Compound; Case; Functional; Remark; Charge state stable throughout the band gap of amorphous InGaZn4O7 [e]
V_O with 2 added H near the a-HfO2/a-InGaZn4O7 interface; 1.8 Å into the amorphous InGaZn4O7 from interface 1; HSE06 hybrid DFT; "one site in one model; shallow levels aren't counted; the passivant doesn't stay bonded at the defect"; 4
oxygen vacancy near the a-Al2O3/a-InGaZn4O7 interface; 5.0 Å into the amorphous InGaZn4O7 from interface 2, at a site bonded to 1 Ga + 3 In + 1 Zn; r2SCAN meta-GGA; "one site in one model; shallow levels aren't counted; a lower structure may be missing"; 2